Q: What does r2SCAN+rVV10 give for a (1 1 0) slab of Ni5 Pt1 in P4/mmm (film 5.5 angstroms in thickness)?
A: The total magnetic moment per atom is 0.76 μ_B/atom.

Q: What does DFT (PBEsol) give for neutral Liᵢ in rock salt GaP (32-atom host supercell, Ga-rich regime)?
A: The formation energy is -0.29 eV.